| crystal | symmetry | case | method | result |
|---|---|---|---|---|
| monoclinic C3 Mo2 Ti2 | C2/m | (101) slab | DFT (r2SCAN) | work function 4.10 eV |
| cubic Mg3 Mn1 O4 | Pm-3m | - | r2SCAN+U | formation energy -2.75 eV/atom |